Sn3PtSe8 [C2/m] | rev-vdW-DF2 (remark: doubtful: the gap is so narrow that the bands may be inverted) | hole effective mass (harmonic mean over directions): 0.231 m_e
Ge3 Sn1 [P3m1], neutral $\mathrm{Va_{Sn}}$ (site 2 of 2), 32-atom supercell, Ge-rich conditions | vdW-DF-cx (remark: doubtful: it includes the strain energy of another functional's geometry) | ΔE$_f$: -0.02 eV
SnGeSb4Se8 [C2/m] | r2SCAN+rVV10 (remark: doubtful: it includes the strain energy of another functional's geometry) | heat of formation: -0.27 eV per atom
O4 Ru1 Ti1 [Cmmm], (010) slab, slab thickness = 6.7 Å | r2SCAN | electronic density of states near the Fermi level (within about 0.2 eV): 0.062 states/eV per atom | spin polarization near the Fermi level: -93.42 % | highest spin moment of any atom: 1.004 μB
S1 Se1 Sn1 [Imma], (110) slab, slab thickness = 5.4 Å | LDA | EA: 5.10 eV
Al6 As2 P1 Sb3 [Cm], (010) slab, slab thickness = 12.5 Å | PBE | ionization energy: 4.96 eV
Ge3 N8 Si3 [R3], neutral $\mathrm{Va_{Si}}$, 28 atoms per supercell | WC | total magnetic moment per cell: 4 μB | highest spin moment of any atom: 0.702 μB
1T-titanium(IV) selenide [P$\bar{3}$m1], isolated sheet, 4 ML | LDA | energy of cleavage: 0.33 J m-2